Computed values

We ran DFT-PBEsol on ordered LiNb0.5Ta0.5O3 [#148] (R-3 ordered phase, 100% dissimilar pairs) and found that its hole effective mass (harmonic mean over directions) is 1.816 m_0. We ran PBE0 on YLuO3 [#161] (-0.75% uniaxial deformation along [11-20]) (remark: doubtful: it includes the strain energy of another functional's geometry) and found that its energy relative to the unstrained structure is 1.053 meV per atom.